Computed values

a shorted capacitor of wurtzite AlN (0001) between C-ended TiC(111) electrodes, 8 cation planes thick, rock-salt TiC strained to fit the film, abrupt single-domain model by r2SCAN+rVV10 (remark: not checked against measurements) => out-of-plane polarization in the film's middle as a share of the bulk's 105 %